Computed values

[r²SCAN] BiCd2O6As [Cmc21, No. 36]: crystal density = 7.09 g/cc, decomposition energy (negative if stable) = -26 meV atom⁻¹, cohesive energy (E_coh) = 3.84 eV atom⁻¹
[r2SCAN+rVV10] GeSiSe3 [C2/m, No. 12]: crystal density = 4.45 g/cc, decomposition energy (negative if stable) = 63 meV atom⁻¹, cohesive energy (E_coh) = 3.73 eV atom⁻¹
[r²SCAN] SnSc2O5 [Amm2, No. 38]: crystal density = 4.50 g/cc, decomposition energy (negative if stable) = 50 meV atom⁻¹, cohesive energy (E_coh) = 6.25 eV atom⁻¹
[r²SCAN] ZrLi2TeO6 [R3, No. 146]: crystal density = 5.10 g/cc, decomposition energy (negative if stable) = -2 meV atom⁻¹, cohesive energy (E_coh) = 5.12 eV atom⁻¹
[r²SCAN] Nb2MgSr3O9 [P-3m1, No. 164]: crystal density = 5.32 g/cc, decomposition energy (negative if stable) = 11 meV atom⁻¹, cohesive energy (E_coh) = 6.23 eV atom⁻¹ [measured: density = 5.378 g/cm³ (hexagonal perovskite, ceramic, X-ray density)]
[r2SCAN+rVV10] Rh2Pt7 [C2/m]: crystal density = 19.52 g/cc, decomposition energy (negative if stable) = 1 meV atom⁻¹, cohesive energy (E_coh) = 6.08 eV atom⁻¹, N(E_F) = 1.27 per eV per atom
[r²SCAN] Zn3Pm [P63/mmc, No. 194]: crystal density = 7.27 g/cc, decomposition energy (negative if stable) = 51 meV atom⁻¹, N(E_F) = 0.54 per eV per atom
[r²SCAN] Ga2Pd6La3 [Im-3m, No. 229]: crystal density = 8.89 g/cc, decomposition energy (negative if stable) = 47 meV atom⁻¹, cohesive energy (E_coh) = 4.67 eV atom⁻¹, N(E_F) = 0.64 per eV per atom